Na4 O5 Te1 (space group P-1, triclinic), external pressure of 16 GPa
functional: PBE
longest O–X distance (X = first-shell neighbor): 2.070 Å
change in cell volume: -16.50 %

Mo1 Si6 W2 (space group C222, orthorhombic)
functional: MACE-MPA-0 (machine-learned potential)
lowest zone-centre optic mode frequency (negative when imaginary): 126.7 1/cm

LiAg2Sn (space group Pm-3m)
functional: LDA
remark: doubtful
N(E) within ~0.4 eV of EF: 0.222 states/eV per atom

half-Heusler MnPtSn (space group F-43m, cubic), external pressure of 12 GPa
functional: PBEsol
lowest zone-centre optic mode frequency (negative when imaginary): 198.7 1/cm